Computed values

We ran HLE16 on RbHoS2 (space group R-3m) (remark: not the ground state) and found that its magnetization M is 1.00 μB per atom.

We ran r2SCAN-L on Cu2CdSiS3Se (space group Cm) and found that its effective mass of electrons is 0.18 m_0.

We ran DFT (r2SCAN) on the (100) surface of FrNa2P (space group Pmmn) (7.4 Å thick film) and found that its γ_surf is 0.43 J/m2.

We ran HSEsol on the (010) surface of Mg2ZnTe3 (space group Cc) (20.1 Å thick film) and found that its electron affinity is 3.33 eV.

When Tl2PtCl6 (thallium hexachloroplatinate) (space group Fm-3m) is calculated with hybrid DFT (HSE06), the lattice parameter a is 10.02 Å, the mass per unit volume is 5.397 g/cm^3, the avg. NN distance rNN is 2.591 Å and the minimum interatomic distance is 2.318 Å. In the lab, it shows a = 9.76 Å (K2PtCl6 type) and a density of 5.76 g/cm³ (290 K).

When the neutral strontium vacancy (V_Sr) in Sr3Pt4Zn4 (space group I-42m) (supercell size: 33 atoms, reference: pure elements) is calculated with SevenNet-l3i5 (machine-learned potential), the formation energy is 2.63 eV.

When a selenium-on-phosphorus substitution (Se_P) in BaMnP (space group P4/nmm) (substituted fraction x = 1/8) is calculated with DFT (r2SCAN), the density of states within about 0.4 eV of the Fermi energy is 0.582 states/eV per atom, the DOS spin polarization near EF is -26.17 %, the net spin magnetic moment per cell is 13.86 μB and the largest on-site spin moment is 2.100 μB.

We ran SevenNet-l3i5 (machine-learned potential) on Sb4As2SeS2 (space group C2/m) (remark: doubtful: it relaxed to a cell whose proportions differ from the given one's by over 8%) and found that its bulk modulus K is 19 GPa.

We ran r2SCAN+SOC on Sn substituting for Hf (site 2 of 2) in Hf5NbN6 (space group R32) (20% Sn) and found that its density of states within about 0.4 eV of the Fermi energy is 0.248 states/eV per atom.

When ordered Sb2Se0.5STe1.5 (space group Cm) is calculated with HSE06+D3(BJ), the theoretical VBM–CBM gap is 0.64 eV.

When the (101) surface of W2Mo5 (space group I4/mmm) (9.3 Å thick film) is calculated with r2SCAN+SOC (remark: doubtful), the density of states within about 0.2 eV of the Fermi energy is 0.753 states/eV per atom.

When the (001) surface of YGeBi (space group Cmcm) (10.4 Å thick film) is calculated with vdW-DF-cx, the density of states within about 0.2 eV of the Fermi energy is 0.458 states/eV per atom.

We ran DFT (r2SCAN) on MgBeHg4S6 (space group Cm) and found that its enthalpy of formation is -0.59 eV/atom.

When a neutral hydrogen interstitial defect (H_i) in MoCoNi2 (space group I4/mmm) (36 atoms per supercell) is calculated with DFT (r2SCAN), the density of states within about 0.4 eV of the Fermi energy is 0.981 states/eV per atom.

We ran DFT (r2SCAN) on AuCu (space group Pmma) and found that its density of states within about 0.4 eV of the Fermi energy is 0.276 states/eV per atom.

We ran SCAN+rVV10 on In substituting for Sn in Ti4CoSn (space group P4/mcc) (1 in 4) (remark: doubtful: it includes the strain energy of another functional's geometry) and found that its ΔE_sub is 0.43 eV.

We ran MVS on a sheet of Sb2S3 (space group P-1) (1 layer) and found that its ionization potential (IP) is 5.97 eV.

We ran PBEsol+DMFT on a nickel-on-iron substitution (Ni_Fe) in Fe2B (diiron boride) (space group I4/mcm) (substituted fraction x = 1/16) and found that its maximum dynamically screened moment of a d shell in the paramagnetic state is 1.111 μB and its maximum equal-time d-shell moment is 2.011 μB.

We ran TM on a copper-on-nickel substitution (Cu_Ni) in NbNi2Si2 (space group I4/mmm) (substituted fraction x = 1/10) and found that its density of states within about 0.4 eV of the Fermi energy is 0.491 states/eV per atom.

When YScSi3Ge3 (space group C2/m) is calculated with BEEF-vdW, the density of states within about 0.4 eV of the Fermi energy is 0.361 states/eV per atom.

When a two-dimensional structure of Mg2MnCl6 is calculated with HISS, the theoretical widest band gap in the vicinity of the Fermi level is 6.080 eV, the theoretical electronic gap between occupied and empty levels is 6.080 eV and the largest on-site spin moment is 4.645 μB.

When Y8SbB18 (space group R3m) (intermediate pair) is calculated with r2SCAN+SOC (remark: doubtful: it includes the strain energy of another functional's geometry), the defect–defect interaction energy (negative if attractive) is 0.591 eV.

We ran PET-OMAD-S (machine-learned potential) on ScZrRuIr (space group F-43m) and found that its Hill shear modulus is 78.45 GPa, its modulus of elasticity (Hill average) is 205.0 GPa, its elastic tensor component C11 is 283.5 GPa, its elastic tensor component C12 is 122.8 GPa, its elastic tensor component C44 is 77.18 GPa and its ν_VRH is 0.306.

We ran hybrid DFT (HSE06) on the (111) surface of fcc cobalt (10.0 Å thick film) and found that its work function is 4.61 eV. As measured, Co (fcc, Fm-3m) has a work function of 5 eV.